We ran RPBE on the (100) surface of Pt6Si5 in P21/m and found that its DFT-RPBE CO adsorption energy is -1.15 eV.

We ran r²SCAN+rVV10 on a (11-24) slab of Ni2Sn in P63/mmc (without spin polarization) and found that its surface formation energy is 1.53 J/m2.

We ran r²SCAN+rVV10 on Eu2InGe in Pbcm and found that its crystallographic density D_x is 7.67 g cm⁻³, its E_hull (compound itself excluded from the hull) is 30 meV/atom, its E_coh per atom is 3.58 eV/atom and its D(E_F) is 0.61 per eV per atom.

We ran r²SCAN on a H_i center in Ta2S in Pbcm and found that its interstitial hydrogen binding energy is 0.15 eV, its change in cell volume induced by one extra hydrogen atom is 1.8 Å³ and its change in total magnetic moment of the cell on adding one H atom is 0.00 μ_B.

When a (110) slab of strontium nickelate in Pm-3m is calculated with r²SCAN, the workfunction is 6.14 eV.

When a (001) slab of Ta4NiB in P4/mcc (without spin polarization) is calculated with r²SCAN, the surface formation energy is 3.00 J/m2.

We ran RPA, on RPBE's structures on the (010) surface of Y2NiRh4B4 in Fmmm and found that its RPA adsorption energy of OH is -2.11 eV, its oxygen adsorption energy in the random phase approximation is -2.63 eV and its RPA relative adsorption energy E_ad(O) − E_ad(OH) is -0.52 eV.

We ran r²SCAN+U on Mg2CoV2O8 in Cmce and found that its V/N is 11.0 Å³ per atom.

We ran r²SCAN on nitratine (nitrate of soda) in R-3c (face: (1 0 0)) and found that its area-averaged γ of the equilibrium crystal shape (ECS) is 0.21 J/m2, its largest {hkl} Wulff area fraction is 89 %, its flatness of the Wulff construction is 1.45, its Wulff shape elongation is 1, its Wadell sphericity of the Wulff polyhedron is 0.825 and its E_f of a 5 nm nanoparticle is -0.978 eV/atom.

We ran r²SCAN on europium(II) thiosilicate in P21/m and found that its elastic shear modulus is 18 GPa and its elastic modulus is 48 GPa.

When Ta2Mn in I4/mmm is calculated with r²SCAN, the bulk modulus B_0 is 236 GPa.

When Ca3In2O6 in Pmc21 is calculated with r²SCAN, the energy of the self-trapped hole level above the valence band maximum is 1.76 eV and the hole self-trapping energy is 0.724 eV.

We ran r²SCAN+rVV10 on a (210) slab of Cs2PbBr6 in Fm-3m (remark: perhaps lowered by a distortion) and found that its surface formation energy is 0.26 J/m2.

We ran PBEsol on β-DyAl3 in R-3m and found that its crystallographic density D_x is 5.39 g cm⁻³, its E_hull (compound itself excluded from the hull) is -32 meV/atom and its D(E_F) is 0.29 per eV per atom. As measured, DyAl3 (phase not stated) has a density of 5.267 g/cm³ (X-ray density).

When NbW15Rh48 in Fmm2 is calculated with r²SCAN, the V/N is 14.1 Å³ per atom.

When Lu3Pd in Pnma is calculated with r²SCAN, the largest local moment is 0.05 μ_B, the magnetization is 0.06 T, the unsigned degree of spin polarisation at E_F is 3 % and the E(lowest non-FM order) − E(FM) is 5 meV per magnetic atom.